Simulation summary

compound; symmetry; system; functional; remark; result
α-Al2O3; R-3c; interstitial Ni, charge +3, spin 1/2, about Ci symmetry, nucleus: O with 4 Al at 1.84 to 1.99 Å, 4.63 Å from the atom with the most spin, mean of 2 alike; HSE06 hybrid DFT; -; "¹⁷O isotropic hyperfine coupling constant -1.55 MHz; ¹⁷O dipolar hyperfine coupling T (A∥ = a_iso + 2T) -0.70 MHz; ¹⁷O quadrupolar coupling constant C_Q 2.38 MHz; η_EFG 0.54; atomic spin population (Voronoi partitioning) 0.004 electrons; atomic p spin population ρ_p (PAW sphere) 0.003 electrons"
HfO2; Pca2_1; complex formed by Ta on the Hf site and Al on the Hf site, charge -1, spin 1/2, about C1 symmetry, nucleus: O with 1 Ta at 2.04 Å and 2 Hf at 2.10 to 2.15 Å, 2.04 Å from the atom with the most spin; PBEsol on HSE06 geometries; the electron may be partly the host's own; "¹⁷O isotropic hyperfine coupling constant 4.45 MHz; ¹⁷O dipolar hyperfine coupling T (A∥ = a_iso + 2T) -3.43 MHz; ¹⁷O quadrupolar coupling constant C_Q 2.33 MHz; atomic spin population (Voronoi partitioning) 0.045 electrons"